Simulation summary

When a W atom (bonded to 5 Cl, and to Al of the surface) of intact adsorbed WCl5 on RuAl(110) (clean surface) (adsorption density 1.00 nm⁻²) is calculated with r2SCAN+rVV10 (remark: at best metastable, as a reacted form is lower), the shortest W-Cl bond distance is 2.36 Å, the max. W-Cl bond distance is 2.42 Å, the distance from adsorbate W to the bonded surface Al atom is 2.56 Å and the perpendicular height above the outermost heavy atom of the adsorbate-free substrate is 2.3 Å. We ran r²SCAN on a-InGaZnO (In:Ga:Zn = 5:1:6) with one O atom replaced by F (parent site O, CN = 3: Ga (1.84 Å), In (2.06 Å), In (2.16 Å)) (remark: a learned potential made the glass; not checked against measurements; one site in one model; includes a lasting rearrangement of the glass; in a larger cell the conduction band may take its electrons) and found that its (+/-) level's depth below the conduction band minimum is -0.98 eV.